Computed values

Q: What does rev-vdW-DF2 give for W(CH3)Br adsorbed on W(110)?
A: The shortest W_ads–W_surf distance is 2.52 Å, the minimum adsorbate–surface Br–W distance is 2.76 Å, the minimum adsorbate–surface C–W distance is 2.44 Å, the minimum adsorbate–surface H–W distance is 2.10 Å, the d(W–Br) in the adsorbate is 2.53 Å and the d(W–C) in the adsorbate is 2.14 Å.